La2Zn2AsSbO2 [P4mm], In substituting for Zn, 1 in 8 by r2SCAN+rVV10+SOC (remark: doubtful: it includes the strain energy of another functional's geometry) -> substitution energy 1.15 eV
Ge3S2Se [P21/m], P substituting for S (site 2 of 2), 1 in 8 by optB88-vdW -> calculated widest gap near the Fermi level 0.508 eV, calculated gap between filled and empty levels 0.000 eV
Al$_{3}$CuRu$_{2}$ [P4/mmm] by r2SCAN -> density of states within about 0.4 eV of the Fermi level 0.345 states/eV per atom
Ba2SrMg [P4mm], (110) surface, 6.0 Å film by PBEsol -> surface energy 0.39 J/m2
(010)-oriented Cd$_{2}$PbSe$_{3}$ surface [C2/c], 6.2 Å thick by HSE06 -> calculated smallest direct gap 1.066 eV
Ni$_{5}$Co$_{4}$Fe$_{3}$ [P2/m] by r2SCAN -> lattice constant a 4.962 Å, lattice constant b 3.547 Å, lattice constant c 7.787 Å
AuCrSe$_{4}$ [P2/m], Mo substitutional on Cr, 1 in every 4 substituted by PBEsol+DMFT -> largest lasting moment of a d shell in the paramagnet 3.251 μB, largest instantaneous moment of a d shell 3.467 μB
Al$_{8}$Mo$_{2}$W [C2/m], Hg substitutional on Al (next to 8 Al, 3 Mo and 1 W), 1 in every 24 substituted by r2SCAN+SOC -> density of states within about 0.4 eV of the Fermi level 0.259 states/eV per atom
Ti$_{3}$HfN [Amm2] by r2SCAN+rVV10+SOC -> volume 15.5 Å³/atom
monoclinic NbDyO$_{4}$ by PBEsol -> shortest distance between two atoms 1.856 Å
(100)-oriented BiTi$_{2}$Zr$_{2}$Sb surface [I4mm], 4.0 Å thick by r2SCAN -> density of states within about 0.2 eV of the Fermi level 1.184 states/eV per atom
ordered Cd$_{0.5}$Hg$_{0.5}$O [Pmmn] by mBEEF -> calculated band gap 0.00 eV
CaRhIrSn2 [P4/nmm], (100) surface, 8.8 Å film by r2SCAN -> work function 4.09 eV
(10$\bar{1}$0)-oriented Pt$_{5}$W surface [R32], 6.9 Å thick by HSE06 -> work function 5.13 eV
phenacite-type Ge$_{3}$N$_{4}$, Mn substitutional on Ge, 1 in every 18 substituted by MS0 -> net spin moment of the cell 3 μB, largest spin moment on one atom 2.623 μB
NbNaCs$_{2}$OF$_{5}$ [I4mm] by r2SCAN -> density of states within about 0.4 eV of the Fermi level 0.281 states/eV per atom